Calculated properties

- clean Ru(0001), reaction Ti(NMe2)4 → Ti(NMe2)3* + NMe2* (Ti(NMe2)4 = tetrakis(dimethylamido)titanium) at a full inhibitor layer of butanethiol (bound by BuSH → C4H9S* + ½ H2; 5.7 per nm²), simulation cell cross-section 1.57 nm²: optB88-vdW//r2SCAN+rVV10 (remark: not checked against measurements; a surface atom is drawn up, over an unknown barrier; the top may be a constrained point on the way into the layer) apparent activation energy relative to the separated reactants 6.54 eV, ΔETS = ETS(with inhibitor) − ETS(without inhibitor), best site on each surface 8.82 eV
- amorphous Si3N4 with 4.3 NH2 and 4.3 NH per nm², reaction N-H* + MoCl5 → N-MoCl4* + HCl at a full inhibitor layer of methanesulfonic acid (bound by MeSO3H + NH2* → CH3SO3* + NH3; 3.4 per nm²), less one molecule per cell,, 1.16 nm² cell: r2SCAN+rVV10 (remark: not checked against measurements; its edge-sharing tetrahedra may be unusually reactive; one patch of a glass that a learned potential made; the slab has a lower form) apparent activation energy relative to the separated reactants -0.37 eV, transition-state energy relative to the adsorbed state 0.73 eV, ΔETS = ETS(with inhibitor) − ETS(without inhibitor), best site on each surface 0.63 eV, ΔE, separated reactants → adsorbed products -0.77 eV, reaction energy between isolated reactants and isolated products 0.40 eV